First-principles data

With LAK on r2SCAN geometries, we obtain for an O atom (bonded to 2 Ga and 1 Zn; 2.74 Å from the defect) at an O vacancy (charge 0; the missing O was bonded to 2 Ga and 1 Zn; nearest metals Zn at 1.3 Å, Ga at 1.6 Å, Ga at 1.7 Å, Ga at 3.5 Å and In at 3.8 Å) in a-InGaZnO4 (low density, 4.75 g/cc) (remark: such values missed their lab check; a learned potential made the glass) a ¹⁷O C_Q of 4.58 MHz.
Calculations on an O atom (bonded to 3 In and 1 Ga; 3.90 Å from the defect) at interstitial H (charge -1; as a hydroxyl; nearest metals In at 2.6 Å, In at 2.7 Å, Zn at 2.8 Å, Ga at 2.8 Å and Zn at 3.2 Å) in amorphous In-Ga-Zn-O (In:Ga:Zn = 2:1:1) with r2SCAN meta-GGA (remark: such values missed their lab check; a learned potential made the glass; it may ionize in a larger cell; metals trap two of the electrons, and in HSE06 such forms are almost never as stable as charge +1) yield a ¹⁷O C_Q of 1.74 MHz and an electric field gradient asymmetry parameter of 0.74.
Calculations on an O atom (bonded to 2 In and 1 Ga at 1.80 to 2.24 Å) in amorphous In-Ga-Zn-O (In:Ga:Zn = 3:1:2) (undefected host, quenched structure no. 3) with r2SCAN meta-GGA (remark: such values missed their lab check; a learned potential made the glass) yield a ¹⁷O C_Q of 4.94 MHz and an electric field gradient asymmetry parameter of 0.56.
With r2SCAN meta-GGA, we obtain for an O atom (bonded to 1 Ga and 3 Zn; 3.90 Å from the defect) at interstitial H (charge +1; as a hydroxyl; nearest metals Ga at 2.4 Å, Zn at 2.5 Å, Zn at 2.5 Å, Zn at 2.6 Å and Zn at 2.8 Å) in a-GaZnO (Ga:Zn = 1:2) (remark: such values missed their lab check; a learned potential made the glass; includes a lasting rearrangement of the glass; the sign means little, as η is near 1) a ¹⁷O C_Q of 3.49 MHz and an electric field gradient asymmetry parameter of 0.91.
Calculations on an O atom (bonded to 1 Ga and 3 Zn; 3.22 Å from the defect) at an O vacancy (charge 0; the missing O was bonded to 4 Zn; nearest metals Zn at 1.5 Å, Zn at 1.7 Å, Zn at 2.0 Å, Zn at 2.1 Å and Zn at 2.8 Å) in amorphous Ga-Zn oxide (Ga:Zn = 1:5) with LAK on r2SCAN geometries (remark: such values missed their lab check; a learned potential made the glass) yield a ¹⁷O C_Q of -1.60 MHz.
With LAK on r2SCAN geometries, we obtain for an O atom (bonded to 2 In and 2 Ga; 3.76 Å from the defect) at an O vacancy holding one H (charge +1; as H on metal; the missing O was bonded to 1 In and 3 Zn; nearest metals In at 2.0 Å, Zn at 2.1 Å, Zn at 2.2 Å, Zn at 2.7 Å and Zn at 3.2 Å) in amorphous In-Ga-Zn-O (In:Ga:Zn = 3:1:1) (remark: such values missed their lab check; a learned potential made the glass) a ¹⁷O C_Q of 3.42 MHz.
Calculations on an O atom (bonded to 2 In and 2 Zn at 1.97 to 2.22 Å) in a-InZnO (In:Zn = 1:1) (undefected host, quenched structure no. 2) with r2SCAN meta-GGA (remark: such values missed their lab check; a learned potential made the glass) yield a ¹⁷O C_Q of -1.60 MHz and an electric field gradient asymmetry parameter of 0.81.
With LAK on r2SCAN geometries, we obtain for an O atom (bonded to 3 In and 1 Zn; 3.13 Å from the defect) at an O vacancy holding one H (charge -1; as H on metal; the missing O was bonded to 3 In and 1 Zn; nearest metals In at 1.7 Å, In at 2.0 Å, In at 2.3 Å, In at 3.5 Å and In at 3.9 Å) in amorphous In-Ga-Zn-O (In:Ga:Zn = 10:1:1) (remark: such values missed their lab check; a learned potential made the glass; it may ionize in a larger cell; metals trap two of the electrons, and in HSE06 such forms are almost never as stable as charge +1; the sign means little, as η is near 1) a ¹⁷O C_Q of -2.19 MHz.
With HSE06 on r2SCAN geometries, we obtain for an O atom (bonded to 2 Ga and 1 Zn; 2.56 Å from the defect) at an O vacancy holding two H (charge +2; as one H on metal and a hydroxyl; the missing O was bonded to 2 In, 1 Ga and 1 Zn; nearest metals Ga at 1.7 Å, In at 2.2 Å, Zn at 2.6 Å, In at 2.7 Å and Ga at 3.7 Å) in amorphous In-Ga-Zn-O (In:Ga:Zn = 1:3:2) (remark: such values missed their lab check; a learned potential made the glass) a ¹⁷O C_Q of 4.65 MHz.
Calculations on an O atom (bonded to 3 In; 3.75 Å from the defect) at interstitial H (charge -1; as H on metal; nearest metals In at 1.8 Å, In at 2.3 Å, In at 2.5 Å, In at 2.5 Å and In at 3.2 Å) in amorphous In2O3 with r2SCAN meta-GGA (remark: such values missed their lab check; a learned potential made the glass; usually not the lowest form at this charge) yield a ¹⁷O C_Q of 4.31 MHz and an electric field gradient asymmetry parameter of 0.44.
With HSE06 on r2SCAN geometries, we obtain for an O atom (bonded to 2 In, 1 Ga and 1 Zn; 3.62 Å from the defect) at interstitial H (charge +1; as a hydroxyl; nearest metals Ga at 2.3 Å, Zn at 2.4 Å, Ga at 2.8 Å, In at 3.1 Å and Zn at 3.2 Å) in amorphous In-Ga-Zn-O (In:Ga:Zn = 4:2:3) (remark: such values missed their lab check; a learned potential made the glass) a ¹⁷O C_Q of -1.89 MHz.
Calculations on an O atom (bonded to 2 In and 1 Zn; 3.12 Å from the defect) at an O vacancy holding two H (charge +2; as one H on metal and a hydroxyl; the missing O was bonded to 2 In and 2 Zn; nearest metals Zn at 1.8 Å, In at 2.1 Å, In at 2.4 Å, Zn at 3.0 Å and Ga at 3.4 Å) in amorphous In-Ga-Zn-O (In:Ga:Zn = 1:1:2) with HSE06 on r2SCAN geometries (remark: such values missed their lab check; a learned potential made the glass) yield a ¹⁷O C_Q of 5.88 MHz.
Calculations on an O atom (bonded to 4 Ga at 1.83 to 2.24 Å) in amorphous Ga2O3 (defect-free, quenched sample 3) with r2SCAN meta-GGA (remark: such values missed their lab check; a learned potential made the glass) yield a ¹⁷O C_Q of -4.20 MHz and an electric field gradient asymmetry parameter of 0.36.
With HSE06 on r2SCAN geometries, we obtain for an O atom (bonded to 2 In and 2 Ga at 1.87 to 2.29 Å) in a-InGaO (In:Ga = 1:1) (undefected host, quenched structure no. 4) (remark: such values missed their lab check; a learned potential made the glass) a ¹⁷O C_Q of 3.11 MHz.
Calculations on an O atom (bonded to 2 In and 2 Zn; 2.77 Å from the defect) at an O vacancy holding one H (charge -1; as H on metal; the missing O was bonded to 2 In and 2 Zn; nearest metals Zn at 1.9 Å, In at 2.1 Å, In at 2.1 Å, Zn at 2.5 Å and In at 3.2 Å) in amorphous In-Ga-Zn-O (In:Ga:Zn = 5:1:6) with r2SCAN meta-GGA (remark: such values missed their lab check; a learned potential made the glass; it may ionize in a larger cell; metals trap two of the electrons, and in HSE06 such forms are almost never as stable as charge +1) yield a ¹⁷O C_Q of 1.88 MHz and an electric field gradient asymmetry parameter of 0.62.
With LAK on r2SCAN geometries, we obtain for an O atom (neighbours In at 2.11 Å (which has 4 O), In at 2.16 Å (6 O), In at 2.17 Å (5 O), In at 2.33 Å (6 O); 2.71 Å from the defect) at interstitial H (charge -1; as H on metal; nearest metals In at 1.8 Å, In at 2.1 Å, In at 2.7 Å, Zn at 3.1 Å and Zn at 3.4 Å) in a-InZnO (In:Zn = 2:1) (remark: such values missed their lab check; a learned potential made the glass; usually not the lowest form at this charge) a ¹⁷O C_Q of 2.01 MHz and an electric field gradient asymmetry parameter of 0.43.
With LAK on r2SCAN geometries, we obtain for an O atom (bonded to 2 In, 1 Ga and 1 Zn at 1.98 to 2.22 Å) in amorphous In-Ga-Zn-O (In:Ga:Zn = 2:2:1) (undefected host, quenched structure no. 6) (remark: such values missed their lab check; a learned potential made the glass) a ¹⁷O C_Q of -2.41 MHz.
With HSE06 on r2SCAN geometries, we obtain for an O atom (neighbours Ga at 1.90 Å (which has 5 O), In at 2.12 Å (5 O), In at 2.13 Å (6 O); 2.76 Å from the defect) at an O vacancy holding one H (charge +1; as H on metal; the missing O was bonded to 1 In and 2 Ga; nearest metals Ga at 1.8 Å, In at 2.2 Å, Ga at 2.3 Å, Ga at 3.4 Å and Ga at 3.7 Å) in a-InGaO (In:Ga = 1:5) (remark: such values missed their lab check; a learned potential made the glass) a ¹⁷O C_Q of 3.55 MHz and an electric field gradient asymmetry parameter of 0.76.
Calculations on an O atom (bonded to 4 Ga at 1.89 to 2.29 Å) in a-InGaO (In:Ga = 1:2) (undefected host, quenched structure no. 1) with r2SCAN with semicore states (remark: such values missed their lab check; a learned potential made the glass) yield a ¹⁷O C_Q of 3.00 MHz.
Calculations on an O atom (bonded to 3 In and 1 Ga at 2.08 to 2.25 Å) in amorphous In-Ga-Zn-O (In:Ga:Zn = 2:1:2) (undefected host, quenched structure no. 2) with HSE06 on r2SCAN geometries (remark: such values missed their lab check; a learned potential made the glass) yield a ¹⁷O C_Q of 2.70 MHz.
Calculations on an O atom (bonded to 1 Ga and 3 Zn; 2.79 Å from the defect) at an O vacancy holding one H (charge -1; as H on metal; the missing O was bonded to 1 In and 3 Zn; nearest metals Ga at 1.5 Å, In at 1.8 Å, Zn at 2.5 Å, Zn at 2.6 Å and Zn at 3.3 Å) in amorphous In-Ga-Zn-O (In:Ga:Zn = 1:1:4) with LAK on r2SCAN geometries (remark: such values missed their lab check; a learned potential made the glass; metals trap two of the electrons, and in HSE06 such forms are almost never as stable as charge +1) yield a ¹⁷O C_Q of 2.56 MHz.